Computed values

Calculations on rocksalt CoN with HSE06 hybrid DFT yield a computed band gap of 0.00 eV.